DFT results

crystal, symmetry, method, result
LiCdGe, P-6m2, r²SCAN, ρ 5.50 g/cc; energy above the convex hull of competing phases 13 meV atom⁻¹; cohesive energy of the solid 2.39 eV atom⁻¹; total DOS at the Fermi energy 0.16 per eV per atom
barium iridium selenide (BaIr2Se4), P21/m, r²SCAN, bulk modulus B 64 GPa
rubidium osmium oxide (RbOsO3), R-3m, "r²SCAN with spin-orbit coupling, self-consistent", "magnetic anisotropy constant K (r²SCAN, self-consistent) -18.03 MJ/m³; MCA energy per magnetic atom calculated self-consistently with r²SCAN -8.090 meV"
ReGa4 intermetallic, Im-3m, r²SCAN, magnetization M 0.00 μB/atom